Computed values

formula	symmetry	case	functional	remark	result
RhSi	Pnma	Re on Rh's site	r2SCAN	-	Re Bader charge -0.54 e; Re site moment, m(Re) 0 Bohr magnetons; relaxation volume 1.3 Å³; nearest Re–Si separation 2.43 Å; nearest Re–Rh separation 2.88 Å
IrO<sub>2</sub>	P4<sub>2</sub>/mnm	diffusion of interstitial rhenium	r2SCAN	-	QTAIM charge of Re in the ground-state configuration 2.33 e; magnetic moment of the rhenium atom in the minimum-energy configuration 0.74 Bohr magnetons; defect relaxation volume in the ground state 15.7 Å³; shortest Re-O distance in the lowest-energy state 1.88 Å; shortest Re-Ir distance in the lowest-energy state 2.41 Å
NbN	P-6m2	Re on Nb's site	r2SCAN	-	Re Bader charge 1.08 e; Re site moment, m(Re) 0 Bohr magnetons; relaxation volume -2.3 Å³; nearest Re–N separation 2.19 Å
rhenium in place of an palladium atom in amorphous Pd<sub>80</sub>Si<sub>20</sub>	-	site average	r2SCAN	a learned potential made the glass	net Bader charge of Re 0.17 e; Bader region volume of the Re atom 16.2 Å³; magnetic moment of the rhenium atom, m(Re) 0 Bohr magnetons; distance between Re and the closest atom 2.43 Å
rhenium in place of an ruthenium atom in amorphous Ru<sub>50</sub>Ti<sub>50</sub>	-	site average	r2SCAN	a learned potential made the glass	net Bader charge of Re -1.11 e; Bader region volume of the Re atom 20.9 Å³; magnetic moment of the rhenium atom, m(Re) 0 Bohr magnetons; distance between Re and the closest atom 2.55 Å
TiSi<sub>2</sub>	Cmcm	diffusion of interstitial rhenium, lattice constants a < c < b	r2SCAN	-	QTAIM charge of Re in the ground-state configuration -2.74 e; magnetic moment of the rhenium atom in the minimum-energy configuration 0 Bohr magnetons; defect relaxation volume in the ground state 30.5 Å³; shortest Re-Si distance in the lowest-energy state 2.25 Å; shortest Re-Ti distance in the lowest-energy state 2.72 Å
NbC	Fm-3m	Re on Nb's site	r2SCAN	-	Re Bader charge 1.19 e; Re site moment, m(Re) 0 Bohr magnetons; relaxation volume -2.4 Å³; nearest Re–C separation 2.12 Å